DFT results

Calculations on the Σ3 (55-1)/(117)[1-10] asymmetric tilt grain boundary in rock-salt TaC with r2SCAN (remark: a lower structure may exist) yield a shortest C-C contact of 1.53 angstrom, a smallest distance between an carbon atom and any tantalum atom of 2.07 angstrom and a shortest Ta-Ta contact of 2.61 angstrom.

With r2SCAN, we obtain for the Σ13 (320)[001] symmetric tilt grain boundary in rock-salt TiC a shortest C-C contact of 1.45 angstrom, a smallest distance between an carbon atom and any titanium atom of 1.99 angstrom and a shortest Ti-Ti contact of 2.53 angstrom.

Calculations on C (Fd-3m, no. 227) ([111] compression with full transverse and shear relaxation) with r2SCAN yield a shortest C–C bond length at peak stress among bonds present in the unstrained crystal of 1.29 angstrom and a length of the longest original C–C bond at the stress maximum of 1.56 angstrom.